Computed values

Calculations on polar Pca2₁ Hf0.5Zr0.5O2 with anion-site N at 3.12% and charge-compensating O vacancies at 1.56% of the O sites (single-domain (001) epitaxial film at -2% in-plane biaxial strain, single Hf16Zr16O61N2 SQS, 1 ∥ long axis, 3 ∥ polarization defined relative to the fluorite phase) with GGA-PBEsol (remark: not checked against measurements) yield a piezoelectric coefficient e31 of -0.60 C m⁻², a piezoelectric coefficient e32 of -1.46 C m⁻², a piezoelectric coefficient e15 of 0.02 C m⁻² and a piezoelectric coefficient e24 of 0.83 C m⁻².
With r²SCAN+rVV10//rev-vdW-DF2, we obtain for the decomposition C2H5* → CH3* + CH2* on CuAl(001) in its η2 phase (Al/Cu-terminated, axes b < c < a) (remark: not checked against measurements) a reaction energy with each species adsorbed separately of 0.14 eV.
Calculations on the reaction CH3* + H* → CH4(g) (recombinative desorption) at the two atoms of the upper terrace's last dimer (Si-CH3 and Si-H) on otherwise clean Si(001)-2×1 with rebonded SB steps (4.73 nm² cell) with HSE06-D3(BJ)//r²SCAN+rVV10 (remark: not checked against measurements; other bonds change too; the steps were kept buckled, though a level form with spins is lower in some methods) yield a ΔE to the non-interacting products (reaction energy) of 1.76 eV and an energy needed to release the adsorbed product into the gas phase of 0.11 eV.
With rev-vdW-DF2//r²SCAN+rVV10, we obtain for the reaction Cu* + 2 Cl* + 2 Hacnac(g) → Cu vacancy + Cu(acnac)2(g) + 2 HCl(g) (acnac = 4-iminopent-2-en-2-olate) at a top Cu atom (originally bonded to 4 Cl) on CuCl2 (001) (cell area 1.67 nm²) (remark: r2SCAN+rVV10 missed its lab check on which materials etch; a lower magnetic state may exist; its electronic state is in doubt) an overall ΔE per removed atom of 2.57 eV.
With HSE06 on r²SCAN geometries, we obtain for an O atom (bonded to 1 In and 2 Ga; 3.97 Å from the defect) at interstitial H (charge -1; as H on metal; nearest metals Ga at 1.6 Å, In at 2.5 Å, Ga at 2.7 Å, Ga at 2.8 Å and In at 3.5 Å) in amorphous In-Ga oxide (In:Ga = 1:2) (remark: such values missed their lab check; a learned potential made the glass; usually not the lowest form at this charge; includes a lasting rearrangement of the glass) a ¹⁷O C_Q of 3.12 MHz.
With HSE06-D3(BJ)//r²SCAN+rVV10, we obtain for the reaction Si2H6(g) → SiH3* + SiH3* (dissociative adsorption; the two halves go to the two atoms of one dimer) at whichever two nearby dimer atoms give the lowest path (bare Ge and bare Ge) on clean Ge(001)-2×1, strained by −3.0% in its plane (2.41 nm² cell) (remark: r2SCAN+rVV10 missed its lab check on barriers; a lower path may exist) an Ea (relative to the adsorbed state) of 1.04 eV, a ΔETS with reactants at infinite separation as reference of 0.32 eV, a reverse barrier of 2.43 eV and an energetic span δE, max(Ej − Ei) with state j after state i of 1.04 eV.
Calculations on a complex of Cu at an interstitial site and a Ga atom occupying a Si lattice site in alpha-quartz O2Si in No. 154 (charge +1, spin 1/2, about C1 symmetry, nucleus: Si with 4 O at 1.59 to 1.64 Å, 2.82 Å from the atom with the most spin) with r²SCAN on HSE06 geometries yield a spin density integrated over the atom's Voronoi cell of 0.002 electrons.
With TASK, we obtain for an N vacancy near the interface of SiO2 on Si3N4 (model 2) (6.3 Å into the amorphous Si3N4 from interface 2, at a site bonded to 3 Si) (remark: one site in one model; the glass itself may hold the carrier; the defect moves or rebonds away from this site; not converged with the cell's size; the same calculation in HSE06 missed its lab check) a defect level (-1/-3) above EV of a-Si3N4 of 3.64 eV.
Calculations on a complex of H at an interstitial site and a Zn atom occupying an Al lattice site in α-Al2O3 (charge +1, spin 1/2, about C1 symmetry, nucleus: O with 4 Al at 1.88 to 2.04 Å, 2.45 Å from the atom with the most spin) with HSE yield an oxygen-17 hyperfine interaction tensor eigenvalue closest to zero of 5.67 MHz, a ¹⁷O principal hyperfine coupling constant (middle by magnitude) of 5.80 MHz, a ¹⁷O principal hyperfine coupling constant (largest in magnitude) of -79.9 MHz and a core-polarization contribution to the ¹⁷O isotropic hyperfine coupling constant of 23.8 MHz.
Calculations on Cu on Ga's site next to Si on Ga's site in zinc-blende GaAs in F-43m (in its lowest form at each charge) with r²SCAN yield a trap level Et − Ev (0/-) of 0.21 eV, a d(ET − EV)/dp, 0/-1 level of 0 meV/GPa and a pressure coefficient of EC − ε(0/-1) of 111 meV/GPa.
Calculations on the reaction Mo(C6H6)2(g) + 2 SiH3CH3(g) → MoSi2(s) + 2 C6H6(g) + C2H4(g) + 4 H2(g) with r²SCAN+rVV10//rev-vdW-DF2 (remark: this method missed its lab check, putting depositions too far uphill) yield an E_elec(products) − E_elec(reactants) of -1.20 eV, a reaction free energy ΔG(T = 200 °C, pi = 1 bar for each gas) of -3.71 eV, a reaction free energy ΔG(T = 300 °C, pi = 1 bar for each gas) of -4.16 eV and a reaction free energy ΔG(T = 400 °C, pi = 1 bar for each gas) of -4.63 eV.
With LDA + Kubo-Greenwood on PBEsol geometries, we obtain for randomly distributed N interstitials in Al3Ti in No. 139 (D0_22 phase, defect concentration 6.2 per 100 lattice sites, no lattice vibrations, isotropic average) (remark: not checked against measurements) a ρ0 of 111 μΩ·cm and a specific residual resistivity of the defects ρ0/c of 18 μΩ cm per % of sites.